With r2SCAN+rVV10, we obtain for a freestanding (011)-oriented HfO2 thin film 8 cation layers thick, cut from the ferroelectric orthorhombic Pca2_1 phase (c-axis polarization, 3 NH3 added to each side of the slab, in-plane cell area 37 Å²) (remark: the same calculation in HSE06 missed its lab check; some molecules are loosely bound and turn easily; sensitive to the arrangement of H; the k-mesh can miss a band edge) an ionisation energy (from the bulk band edge, polarization's positive face) of 4.69 eV and an ionisation energy (from the bulk band edge, polarization's negative face) of 5.87 eV.

With HSE06 on r2SCAN+rVV10 geometries, we obtain for a freestanding (010)-oriented Hf0.5Zr0.5O2 thin film 3 cation layers thick, cut from the ferroelectric orthorhombic Pca2_1 phase (polar axis: c, ordering: alternate Hf and Zr planes, adsorbates: none) (remark: not checked against measurements; it may have no barrier to the lower form; only metastable; the k-mesh can miss a band edge) an ionisation energy (face with the higher vacuum level) of 8.03 eV, an ionisation energy (face with the lower vacuum level) of 7.92 eV, an electron affinity (face with the higher vacuum level) of 3.31 eV, an electron affinity (face with the lower vacuum level) of 3.20 eV and a calculated band gap (counting any surface states) of 4.72 eV.